Calculated properties

Q: What does r2SCAN with the coupling to phonons give for Nb4C3 in C2/m (spin-orbit: if heavy)?
A: The electronic heat capacity coefficient calculated with r2SCAN, after any correction for spin-orbit interaction is 9.46 mJ/(mol K²).